Simulation summary

Ni2GaAs in Pmc21, #26, +3% shear strain between [010] and [001]
functional: vdW-DF-C09
density of states within about 0.2 eV of the Fermi level: 0.380 states/eV per atom

ordered Ta0.25Nb0.75N in P3m1, #156, at 6 GPa
functional: PW91
density of states within about 0.2 eV of the Fermi level: 0.531 states/eV per atom

ordered W0.5Mo0.5N in P-3m1, #164
functional: PBEsol
density of states within about 0.2 eV of the Fermi level: 0.431 states/eV per atom
mean Fermi velocity: 7.474 10⁵ m/s
shear modulus (Hill average): 251.0 GPa
Young's modulus (Hill average): 621.8 GPa
elastic constant C11: 650.0 GPa
elastic constant C12: 242.1 GPa

face-centered cubic elemental antimony
functional: PBE
density of states within about 0.2 eV of the Fermi level: 0.719 states/eV per atom
mean Fermi velocity: 13.42 10⁵ m/s

ReSSe, sheet, on the lattice of VSSe
functional: PBEsol
density of states within about 0.2 eV of the Fermi level: 0.358 states/eV per atom

AlGaNAs in P-6m2, #187
functional: PBE+D3(BJ)
remark: doubtful
density of states within about 0.2 eV of the Fermi level: 0.030 states/eV per atom

NaBiTe2 in P4/mmm, #123
functional: r2SCAN
remark: doubtful
density of states within about 0.2 eV of the Fermi level: 0.186 states/eV per atom

tungsten digermanide (WGe2) in I4/mmm, #139
functional: PBE+SOC
density of states within about 0.2 eV of the Fermi level: 0.300 states/eV per atom
mean Fermi velocity: 4.472 10⁵ m/s

ZrMo2 Laves phase
functional: PBEsol
density of states within about 0.2 eV of the Fermi level: 0.546 states/eV per atom

W2Ti2Si3Ge in Pmm2
functional: PBEsol
density of states within about 0.2 eV of the Fermi level: 0.407 states/eV per atom

Pt2AuSn in Fm-3m, #225, on the lattice of Ni2AuSn
functional: PBEsol
density of states within about 0.2 eV of the Fermi level: 0.357 states/eV per atom
mean Fermi velocity: 10.29 10⁵ m/s

VTi3Si2Ge2 in Pmmm, #47
functional: rSCAN
density of states within about 0.2 eV of the Fermi level: 0.594 states/eV per atom

Ag5NiSn2 in Pmm2, #25, -2% uniaxial strain along [100]
functional: PBEsol
density of states within about 0.2 eV of the Fermi level: 0.317 states/eV per atom

PtRu3 in R-3m, #166, -4.5% uniaxial strain along [1-100]
functional: PBEsol
density of states within about 0.2 eV of the Fermi level: 1.040 states/eV per atom
mean Fermi velocity: 5.016 10⁵ m/s
energy relative to the unstrained cell: 50.58 meV/atom
uniaxial stress, positive in tension: -26.21 GPa

YNbSe2Te2 in P-6m2, #187
functional: PBE+D3(BJ)
density of states within about 0.2 eV of the Fermi level: 0.963 states/eV per atom

PdNiCu2Sn4 in P-3m1, #164, on the lattice of PdNiAu2Sn4
functional: r2SCAN
density of states within about 0.2 eV of the Fermi level: 0.386 states/eV per atom

molybdenum mononitride (MoN) in P63/mmc, #194
functional: r2SCAN
density of states within about 0.2 eV of the Fermi level: 0.367 states/eV per atom

LuRu3B2 in P6/mmm, -1.5% biaxial strain in the (0001) plane
functional: LDA
density of states within about 0.2 eV of the Fermi level: 0.602 states/eV per atom

AuSn4 in Ccce, #68, +2.4% uniaxial strain along [001]
functional: LDA
density of states within about 0.2 eV of the Fermi level: 0.444 states/eV per atom
uniaxial stress, positive in tension: 1.677 GPa

ScAu2 in I4/mmm, #139
functional: r2SCAN
density of states within about 0.2 eV of the Fermi level: 0.340 states/eV per atom
mean Fermi velocity: 6.055 10⁵ m/s

ZrWMo2N4 in P2/m, #10, at 3 GPa
functional: r2SCAN
density of states within about 0.2 eV of the Fermi level: 0.444 states/eV per atom

PdHg2Zn in Pmm2
functional: r2SCAN
density of states within about 0.2 eV of the Fermi level: 0.311 states/eV per atom
mean Fermi velocity: 9.603 10⁵ m/s

Hf2RhGa in Pmmm
functional: LDA
density of states within about 0.2 eV of the Fermi level: 0.843 states/eV per atom
mean Fermi velocity: 3.868 10⁵ m/s

Ni3Cu3Sn2 in Pm, at 10 GPa
functional: LDA
density of states within about 0.2 eV of the Fermi level: 0.448 states/eV per atom